Calculated properties

At the r2SCAN meta-GGA level, 2H delafossite AgAlO<sub>2</sub> ((0001)-plane biaxial strain: +2%) shows a lowest optical phonon at the zone centre (negative if imaginary) of 48.78 cm⁻¹, a mean lattice thermal conductivity at 300 K of 32.48 W/(m K), a lattice thermal conductivity across the c axis at 300 K of 32.10 W/(m K), a lattice thermal conductivity along the c axis at 300 K of 33.25 W/(m K) and a mean lattice thermal conductivity at 300 K with a single isotope of each element of 32.84 W/(m K).
At the HSE06 hybrid DFT level, Au3Al (space group R-3m) shows a density of states within about 0.2 eV of the Fermi level of 0.236 states/eV per atom.
According to r2SCAN meta-GGA, tetragonal Mn<sub>4</sub>Pt<sub>3</sub>Ni (space group P4/mmm) has a density of states within about 0.2 eV of the Fermi level of 0.245 states/eV per atom, a spin polarisation near the Fermi level of 0.57 % and a largest spin moment on one atom of 4.161 μB.
According to DFT-LDA, monoclinic La<sub>2</sub>YCu<sub>3</sub>O<sub>6</sub> (space group C2/m) has a calculated band gap of 2.49 eV.